Computed values

When ClCo2F3 in R-3m is calculated with r2SCAN+U+rVV10 (remark: the magnetic order is undecided), the largest atom-resolved magnetic moment is 2.65 μB, the μ0M is 0.77 T and the energy gain of the FM state over the most stable alternative spin configuration is 0.0 meV per magnetic atom.
We ran r²SCAN on Fe6AlSn intermetallic in P-6m2 and found that its largest atom-resolved magnetic moment is 2.71 μB, its μ0M is 1.70 T, its absolute DOS spin polarization at EF is 26 % and its energy gain of the FM state over the most stable alternative spin configuration is 47 meV per magnetic atom.
We ran r2SCAN+U on BiFe2O6Sb in Cm and found that its largest atom-resolved magnetic moment is 3.77 μB, its μ0M is 0.00 T and its energy gain of the FM state over the most stable alternative spin configuration is -154 meV per magnetic atom.
When FeN6P3 in Ibam is calculated with r2SCAN+rVV10, the largest atom-resolved magnetic moment is 3.87 μB and the μ0M is 0.55 T.
When HfTi2O5 in Cmcm is calculated with HSE06, the largest atom-resolved magnetic moment is 0.68 μB, the μ0M is 0.00 T and the energy gain of the FM state over the most stable alternative spin configuration is -9 meV per magnetic atom.
When the copper iron vanadium oxide CuFeVO5 in C2/c is calculated with r²SCAN, the largest atom-resolved magnetic moment is 3.84 μB, the μ0M is 0.00 T and the energy gain of the FM state over the most stable alternative spin configuration is -95 meV per magnetic atom.
We ran r²SCAN on the yttrium chromium germanide Y6CrGe in P4/mmm and found that its largest atom-resolved magnetic moment is 4.20 μB, its μ0M is 0.06 T, its absolute DOS spin polarization at EF is 32 % and its energy gain of the FM state over the most stable alternative spin configuration is -82 meV per magnetic atom.
We ran r2SCAN+U on Mo2NaO15P3RhTl in Pmn21 and found that its largest atom-resolved magnetic moment is 0.44 μB, its μ0M is 0.00 T and its energy gain of the FM state over the most stable alternative spin configuration is -70 meV per magnetic atom.
We ran r²SCAN on the potassium lithium tin nitride K4LiSn2N3 in P21 and found that its largest atom-resolved magnetic moment is 0.33 μB, its μ0M is 0.00 T and its energy gain of the FM state over the most stable alternative spin configuration is -56 meV per magnetic atom.
We ran r2SCAN+rVV10 on the bismuth rhodium ruthenium oxide BiRhRuO6 in C2 and found that its largest atom-resolved magnetic moment is 1.12 μB, its μ0M is 0.00 T, its absolute DOS spin polarization at EF is 0.00 % and its energy gain of the FM state over the most stable alternative spin configuration is -50 meV per magnetic atom.
When the zirconium titanium manganese germanide ZrTiMn2Ge2 in Amm2 is calculated with r²SCAN, the largest atom-resolved magnetic moment is 3.45 μB, the μ0M is 0.65 T, the absolute DOS spin polarization at EF is 4 % and the energy gain of the FM state over the most stable alternative spin configuration is 111 meV per magnetic atom.
When the scandium tungsten arsenide ScWAs3 in Cm is calculated with r2SCAN+rVV10 (remark: the magnetic order is undecided), the largest atom-resolved magnetic moment is 0.09 μB, the μ0M is 0.00 T and the absolute DOS spin polarization at EF is 3 %.